| Crystal | Symmetry | Theory | Average distance d_avg from Ni to the 2 nearest atoms [Å] |
|---|---|---|---|
| Fe3Ni3Zn2C2 | Fmmm | r²SCAN | 1.880 |